Q: What does LAK on r²SCAN geometries give for an In atom (bonded to 5 O at 2.01 to 2.35 Å) in underdense amorphous InGaZnO4 of density 5.53 g/cm³ (defect-free, melt-quenched sample 2) (remark: such values missed their lab check, which had only other elements; a learned potential made the glass)?
A: The ¹¹⁵In nuclear quadrupole coupling constant (C_Q) is -371 MHz.